{"formula": "C21H48N3NaZn", "sg": "P1", "xc": "HSE06", "theoretical least direct gap [eV]": 4.02, "theoretical band gap with spin-orbit coupling [eV]": 4.02}
{"formula": "K₂Tl₃GaBr₆", "sg": "C2/m, #12", "xc": "r2SCAN+rVV10", "mean Bader basin volume (K) [Å³]": 21.4, "mean Bader basin volume (Tl) [Å³]": 33.1, "mean Bader basin volume (Ga) [Å³]": 25.4, "mean Bader basin volume (Br) [Å³]": 41.3}
{"formula": "Sc₂ZrTe₄", "sg": "C2/m, #12", "xc": "r2SCAN+rVV10", "electrons per atom (filled shells, Sc 3d)": 1.8, "band centre from the Fermi level (filled shells, Sc 3d) [eV]": -2.76, "electrons per atom (filled shells, Zr 4d)": 3.1, "band centre from the Fermi level (filled shells, Zr 4d) [eV]": -2.83, "electrons per atom (filled shells, Te 5s)": 1.7, "band centre from the Fermi level (filled shells, Te 5s) [eV]": -11.89}
{"formula": "C₁₃H₂₁BrN₂O", "sg": "P1̄, #2", "xc": "r2SCAN+rVV10", "theoretical band gap [eV]": 3.80}
{"formula": "Sc₂Pt₂GaGe₃", "sg": "Cm, #8", "xc": "r2SCAN", "formation energy [eV/atom]": -0.80}
{"formula": "LaPdPtIn", "sg": "R3m, #160", "xc": "r2SCAN", "theoretical band gap with spin-orbit coupling [eV]": 0.00}
{"formula": "TiTa₄Mn₅", "sg": "P4/mmm, #123", "xc": "r2SCAN", "states at Fermi level with spin-orbit coupling [per eV per atom]": 0.41, "cohesive energy with spin-orbit coupling [eV/atom]": 5.22}
{"formula": "Hf₆MnIr₅", "sg": "Immm, #71", "xc": "r2SCAN", "states at the Fermi level per eV per atom of its element (Hf 5d)": 0.48, "states at the Fermi level per eV per atom of its element (Mn 3d)": 0.52, "states at the Fermi level per eV per atom of its element (Ir 5d)": 0.68}
{"formula": "V₂Rh₃Ir₃", "sg": "P6̄m2, #187", "xc": "r2SCAN", "colour CIELAB (L*)": 87, "colour CIELAB (a*)": -1, "colour CIELAB (b*)": -1, "colour CIELAB (C*)": 2}
{"formula": "C₁₀H₁₅NO₂S", "sg": "P2₁, #4", "xc": "r2SCAN+rVV10", "quadrupole coupling size (S) [MHz]": 5.60, "highest NQR line (S) [MHz]": 2.87}
{"formula": "Cs₂CeTa₂O₇", "sg": "C2/m, #12", "xc": "r2SCAN+U", "volume [Å³/atom]": 16.3}
{"formula": "Ba₂Pd₅Ga₄", "sg": "Fmmm, #69", "xc": "r2SCAN", "plasma frequency [eV]": 2.51, "rms Fermi velocity [×10⁵ m/s]": 3.14, "resistivity times mean free path [×10⁻¹⁶ Ω m²]": 27.2, "lowest plasma frequency [eV]": 2.21, "highest plasma frequency [eV]": 2.93, "resistivity times mean free path along best axis [×10⁻¹⁶ Ω m²]": 20.9}
{"formula": "TaNiPtZn", "sg": "F-43m", "xc": "r2SCAN", "wavelength (dip in reflectance) [nm]": 490, "reflectance (dip in reflectance) [%]": 42}
{"formula": "SrCd2F6", "sg": "P-31m", "xc": "r2SCAN with spin–orbit coupling", "r2SCAN gap with the coupling [eV]": 4.75}
{"formula": "LaSn₂Bi₃", "sg": "Pmc2₁, #26", "xc": "r2SCAN+rVV10", "electrons per atom (filled shells, La 5d)": 2.2, "band centre from the Fermi level (filled shells, La 5d) [eV]": -2.30, "electrons per atom (filled shells, La 4f)": 0.2, "band centre from the Fermi level (filled shells, La 4f) [eV]": -1.30, "electrons per atom (filled shells, Sn 5s)": 1.6, "band centre from the Fermi level (filled shells, Sn 5s) [eV]": -6.99}
{"formula": "CoSn₂V₃(PO₄)₆", "sg": "P1, #1", "xc": "r2SCAN+U", "effective density of valence states at 300 K [per cm³]": 3.3e+20, "distance to the next valence band of its spin [eV]": 0.11, "distance to the valence top of the other spin [eV]": 0.29}
{"formula": "SrMgCl₄", "sg": "I4₁/a, #88", "xc": "r2SCAN+rVV10", "distance to the next valence band [eV]": 0.00}
{"formula": "Sc₂ZrGa", "sg": "P4/mmm, #123", "xc": "r2SCAN", "colour CIELAB (L*)": 78, "colour CIELAB (a*)": 4, "colour CIELAB (b*)": 5, "colour CIELAB (C*)": 6}
{"formula": "CsK₂V₃F₁₂", "sg": "P1̄, #2", "xc": "r2SCAN+U", "mean Bader basin volume (Cs) [Å³]": 31.2, "mean Bader basin volume (K) [Å³]": 21.5, "mean Bader basin volume (V) [Å³]": 7.9, "mean Bader basin volume (F) [Å³]": 15.4}
{"formula": "Ca₂InMoO₆", "sg": "P2₁/c, #14", "xc": "r2SCAN+U", "field gradient Vzz (Ca) [×10²¹ V/m²]": -2.88, "field gradient's asymmetry (Ca)": 0.67, "quadrupole coupling size (Ca) [MHz]": 2.84, "highest NQR line (Ca) [MHz]": 0.581, "field gradient Vzz (In) [×10²¹ V/m²]": 7.61, "field gradient's asymmetry (In)": 0.40}
{"formula": "Zr₂Ge", "sg": "P6̄2m, #189", "xc": "r2SCAN", "formation energy [eV/atom]": -0.78}
{"formula": "CoPt3", "sg": "P63/mmc", "xc": "r2SCAN", "sizes of spin moments (with spin-orbit coupling, Co) [μB]": 2.28, "sizes of spin moments (with spin-orbit coupling, Pt) [μB]": 0.33, "net spin moment (with spin-orbit coupling) [μB per formula unit]": 3.13}
{"formula": "ScMoMn₄", "sg": "F4̄3m, #216", "xc": "r2SCAN", "reflectance (450 nm) [%]": 54, "reflectance (550 nm) [%]": 55, "reflectance (633 nm) [%]": 55, "reflectance (650 nm) [%]": 55}
{"formula": "Tl₂PbPuSe₄", "sg": "P2/m, #10", "xc": "r2SCAN+rVV10", "largest spin moment within a sphere [μB]": 4.36}